Calculated properties

Formula  System  Method  Remark  Result
model SiOCH: methylated a-SiO2, 2.8 Si-CH3 nm⁻², 1.4 OH nm⁻²  reaction O-H* + Mn(iPr-amd)2 → O-Mn(iPr-amd)* + HiPr-amd (Mn(iPr-amd)2 = bis(N,N'-diisopropylacetamidinato)manganese) at a full inhibitor layer of (dimethylamino)trimethylsilane (bound by SiMe3(NMe2) + H* → SiC3H9* + C2H7N; 0.7 per nm²), cell footprint 1.45 nm², gas pressure set to 10 Pa  transition-state theory on rev-vdW-DF2//r²SCAN+rVV10  not checked against measurements; one patch of a glass that a learned potential made; the slab may have a lower form; with estimated vibrations  EA (Arrhenius) for volatile product desorption at 250 °C 1.44 eV; log10(k_des/s⁻¹) of the gaseous product at 250 °C 5.9
clean TiN(100)  Mo(CO)6 adsorbed on a full inhibitor layer of CF3COOH (bound by CF3COOH → C2O2F3* + ½ H2; 5.6 per nm²), less one molecule per cell,, surface cell area 1.78 nm²  transition-state theory on optB88-vdW//r²SCAN+rVV10  not checked against measurements; with estimated vibrations  Arrhenius E_des for intact molecular desorption at 250 °C 0.77 eV; log10 of the rate coefficient for molecular desorption in s⁻¹ at 150 °C 7.2; log10 of the rate coefficient for molecular desorption in s⁻¹ at 250 °C 9.0; log10 of the rate coefficient for molecular desorption in s⁻¹ at 350 °C 10.2
a-HfO2 (6.7 OH/nm²)  reaction Hf(NEtMe)4 → HfC12H32N4(H)* (in which the surface's O-H bond parts, with what it took from the surface in brackets; Hf(NEtMe)4 = tetrakis(ethylmethylamido)hafnium), cell footprint 1.19 nm², gas pressure set to 10 Pa  transition-state theory on ωB97M-V//r²SCAN+rVV10  r2SCAN+rVV10 missed its lab check on sticking probabilities; crowded by its periodic images; includes a rearrangement of the surface; one patch of a glass that a learned potential made; with estimated vibrations  log10(k/s⁻¹) from the adsorbed state at 250 °C 6.1
W(110)-(2×1)-O (0.5 ML, threefold hollow sites)  reaction Ru(tmm)(CO)3 → C7H5O3Ru* + H* (by C-H scission, on the surface's metal atoms; Ru(tmm)(CO)3 = tricarbonyl(trimethylenemethane)ruthenium), surface cell area 1.13 nm²  r²SCAN+rVV10  not checked against measurements  ΔEr for forming the adsorbed products from the non-interacting reactants -1.25 eV
Ru (0001), bare  reaction Hf(MeCp)2Me2 → Hf(MeCp)Me2* + MeCp* (Hf(MeCp)2Me2 = dimethylbis(methylcyclopentadienyl)hafnium) at a full inhibitor layer of aniline (bound by aniline → C6H6N* + ½ H2; 1.9 per nm²), surface cell area 1.57 nm²  r²SCAN+rVV10  not checked against measurements; from a constrained structure, not a true saddle; other bonds change too  transition-state level, with the zero of energy at the separated reactants 0.36 eV; activation barrier from the adsorbed state 1.40 eV; transition-state energy difference between the inhibited and uninhibited surfaces (inhibited − uninhibited, each at its best site) 3.29 eV
bare Cu(111)  reaction C2H2N3* + H2O → triazole + OH* at a full inhibitor layer of 1,2,4-triazole (bound by triazole → C2H2N3* + ½ H2; 5.4 per nm²), 1.48 nm² cell  rev-vdW-DF2//r²SCAN+rVV10  r2SCAN+rVV10 missed its lab check on layers' densities and losses; from a constrained structure, not a true saddle; includes a rearrangement of the surface; other bonds change too  activation barrier from the adsorbed state 0.25 eV